When Th(TeO3)2 (P21/c) is calculated with r²SCAN, the static k value is 12.7.

When VP$_{2}$O$_{6}$ (C2/c, monoclinic) is calculated with r2SCAN+U and HSE06, the static k value is 5.4.

When SrZnOTe (P6$_{3}$mc, hexagonal) is calculated with r²SCAN, the static k value is 10.9.

When LaPdF$_{6}$ (P-1, triclinic) is calculated with r2SCAN and HSE06, the static k value is 10.2.

We ran r2SCAN+U and HSE06 on Bi2CuFeO6 (R3) and found that its static k value is 43.9.

When Ag$_{2}$In$_{2}$SiSe$_{6}$ (Cc, monoclinic) is calculated with r2SCAN and r2SCAN+rVV10, the static k value is 11.1.

When PdSnS3 (C2/m) is calculated with r2SCAN and r2SCAN+rVV10, the static k value is 9.0.

We ran r²SCAN on La$_{2}$TeO$_{6}$ (lanthanum orthotellurate) (P2$_{1}$2$_{1}$2$_{1}$, orthorhombic) and found that its static k value is 14.3.